Computed values

Crystal, System, Method, Remark, Result
m-HfO2, "ruthenium substitutional on hafnium, total magnetization (μB): 3 for q = +1, 2 for q = 0", r2SCAN meta-GGA, such values missed their lab check, emission width at 0 K (electron capture at charge +1) 0.49 eV
β-Si3N4, "oxygen substitutional on nitrogen, N site, CN = 3 (Si), d_avg = 1.74 Å, M = 1 μB (q = -2), 0 μB (q = -3), metastable at q = -3", r2SCAN meta-GGA, it has rearranged away from the named sites; one charge is never the lowest (negative U); such values missed their lab check, emission width at 0 K (hole capture at charge -3) 0.61 eV